Compound  Case  Theory  Remark  Length of the breaking C-O bond in the transition state [Å]  Magnitude of the imaginary vibrational wavenumber at the saddle point, slab kept rigid [1/cm]  Total net Bader charge of the adsorbed species in the TS geometry [e]  ZPE difference between transition state and initial state [eV]
surface reaction CHOH_ads → CH_ads + OH_ads at the Co/Si-terminated (110) surface of CoSi$_{2}$  -  rev-vdW-DF2  -  1.98  322  -1.37  -0.08
surface reaction COOH_ads → CO_ads + OH_ads at the Co/Si-terminated (100) surface of CoSi  -  rev-vdW-DF2  the saddle is mainly another motion than the bond's breaking  1.43  71  -0.44  -0.05
COH* → OH* + C* on N/Ti-terminated TiN(100)  -  rev-vdW-DF2  -  1.90  270  -0.36  -0.06
the reaction COH* → OH* + C* on W(110)  -  rev-vdW-DF2  -  1.85  421  -1.32  -0.04
CH$_{3}$OH(ads) → CH$_{3}$(ads) + OH(ads) on Br-covered Mo(110), initial Br coverage 6.2 atoms nm⁻²  lateral cell area: 1.12 nm²  rev-vdW-DF2  a structure isn't fully relaxed  2.16  378  -0.44  -0.18
surface reaction CH$_{3}$CO_ads → CH$_{3}$C_ads + O_ads on single-crystal Pt(111)  -  rev-vdW-DF2  -  1.94  492  -0.53  -0.07
reaction CH$_{2}$OH* → CH$_{2}$* + OH* on Ni-terminated δ-Ni$_{2}$Si(100) (axes b < a < c)  -  rev-vdW-DF2  -  2.08  253  -0.70  -0.10
surface reaction CHCHO_ads → C$_{2}$H$_{2}$_ads + O_ads on single-crystal Rh(111)  -  rev-vdW-DF2  -  1.97  428  -0.77  -0.08
reaction CO* → C* + O* on Si-terminated Mo$_{5}$Si$_{3}$(110)  -  rev-vdW-DF2  the surface itself rearranges; a much lower path may exist  1.76  407  -2.21  -0.05
surface reaction CCHCHCHCO_ads → CCHCHCHC_ads + O_ads on single-crystal Ni(111)  -  rev-vdW-DF2  -  1.83  252  -1.32  -0.04
HCOOH* → HCO* + OH* on CO-precovered Ru(0001) (9.8 CO/nm²)  lateral cell area: 1.02 nm²  rev-vdW-DF2  the barrier may be too high, as the path starts above the reactants' lowest state  2.08  224  -0.58  -0.09
COH* dissociation into OH* and C* on the Al-terminated Al$_{3}$Ti(110) surface  -  rev-vdW-DF2  -  1.87  348  -2.49  -0.03
COH* dissociation into OH* and C* on the Al-terminated Al$_{3}$Ta(110) surface  -  rev-vdW-DF2  -  1.79  310  -2.46  -0.03
surface reaction pentane-2,4-dionate(a) → CH$_{3}$CCHC(CH$_{3}$)O(a) + O(a) over Al/Ni-terminated NiAl(110)  acac: acetylacetonate  rev-vdW-DF2  -  2.04  286  -2.27  -0.08
dissociation of adsorbed COH into adsorbed OH and C on Si/Ti-terminated C54 TiSi$_{2}$(131) (a < b < c setting)  -  rev-vdW-DF2  the surface itself rearranges  1.85  399  -2.17  -0.07
elementary step CH$_{3}$CCHC(CH$_{3}$)O* → CH$_{3}$CCHCCH$_{3}$* + O* at the Al/Rh-terminated (110) surface of RhAl  -  rev-vdW-DF2  -  1.74  299  -1.54  -0.06
surface reaction CH$_{3}$C(CH)NC(CH$_{3}$)(O)O_ads → CH$_{3}$C(CH)NC(CH$_{3}$)O_ads + O_ads on single-crystal Cu(111)  -  rev-vdW-DF2  -  1.75  412  -1.68  -0.03
surface reaction CH$_{3}$O_ads → CH$_{3}$_ads + O_ads on single-crystal Ir(111)  -  rev-vdW-DF2  -  1.88  588  -0.47  -0.10
dissociation of adsorbed CH$_{3}$C(O)CHC(CH$_{2}$)O into CH$_{3}$C(O)CHCCH$_{2}$* and O* on Si-terminated NiSi$_{2}$(111)  -  rev-vdW-DF2  the surface itself rearranges  2.19  195  -2.86  -0.05
reaction dmap* → CH3CHCH2N(CH3)CH3* + O* on Ni/Si-terminated NiSi(111)  dmap: 1-dimethylamino-2-propoxide  rev-vdW-DF2  further bonds break past the saddle  2.09  279  -1.30  -0.15
surface reaction CO$_{2}$(ads) → CO(ads) + O(ads) on the Mo/N-terminated (001) plane of β-Mo$_{2}$N  -  rev-vdW-DF2  the barrier may be too low, as DFT didn't follow the whole path  2.06  158  -1.46  -0.05
COH* → OH* + C* step on the tetragonal MoSi$_{2}$(112) surface with Si termination  -  rev-vdW-DF2  -  1.73  352  -1.99  -0.05
CH$_{3}$C(C)O* dissociation to CH$_{3}$CC* + O* on Si-terminated RhSi(011), a MnP-type structure indexed with b < a < c  -  rev-vdW-DF2  -  2.23  271  -1.85  -0.08
the reaction CO* → C* + O* on Al-terminated RuAl(100)  -  rev-vdW-DF2  -  2.13  213  -3.07  -0.04
the reaction CO2* → CO* + O* on Si-terminated IrSi(011) (axes b < a < c)  -  rev-vdW-DF2  -  2.06  288  -1.32  -0.05
surface reaction CH$_{3}$OH_ads → CH$_{3}$_ads + OH_ads at the Al/Sc-terminated (111) surface of Al$_{3}$Sc  -  rev-vdW-DF2  -  2.02  496  -0.58  -0.14
O atom transfer from adsorbed CCCC(C)O to the Al-terminated θ-CuAl$_{2}$(001) surface, leaving CCCCC*  -  rev-vdW-DF2  the surface itself rearranges  1.84  395  -4.69  -0.06
elementary step *CH$_{3}$CCHC(CH$_{2}$)O → *CH$_{3}$CCHCCH$_{2}$ + *O over Sc/Si-terminated ScSi(010) (lattice parameters ordered c < a < b)  -  rev-vdW-DF2  -  1.71  333  -2.56  -0.08